Q: What does DFT (r2SCAN) give for orthorhombic Cu₂CdGeTe₂S₂ (Fmm2, orthorhombic)?
A: The energy above hull is 64 meV/atom, the cohesive energy is 3.22 eV/atom, the density is 5.47 g/cm³ and the formation energy with spin-orbit coupling is -0.318 eV/atom.